First-principles data

orthorhombic Hf<sub>5</sub>Ti<sub>3</sub>Zn<sub>2</sub> [#38]
functional: BEEF-vdW
remark: doubtful: it includes the strain energy of another functional's geometry
alloy formation enthalpy from the I4/mmm parent compounds Ti<sub>4</sub>Zn and Hf<sub>4</sub>Zn: 29.28 meV per atom